r2SCAN+rVV10 run on NiPtF2 [R-3m], (01-111) surface, ending in half a plane of Pt over F finished: vacuum work function = 5.23 eV
r2SCAN+rVV10 run on SrRhPdBi₂(001) surface [P2₁/m], Pd-terminated, with 2 Bi beneath finished: vacuum work function = 4.31 eV
r2SCAN run on CaMg₂Ni₉(0001) surface [R3̄m], Ni-terminated, with Mg beneath finished: vacuum work function = 3.65 eV
r2SCAN run on NbRh3 [Pm-3m], (111) surface, ending in NbRh3 over NbRh3 finished: vacuum work function = 4.95 eV
r2SCAN run on Y₃Ni₂In₃(101̄0) surface [P6̄2m], YIn-terminated, with In beneath finished: vacuum work function = 3.70 eV
r2SCAN run on orthorhombic V₂C(001) surface, V-terminated, with C beneath finished: vacuum work function = 3.33 eV
r2SCAN run on Y₆NiIn₂(101̄0) surface [P6̄2m], Y-terminated, with In beneath finished: vacuum work function = 3.42 eV
r2SCAN run on TaIr(001) surface [Pmma], Ta-terminated, with 2 Ir beneath finished: vacuum work function = 4.53 eV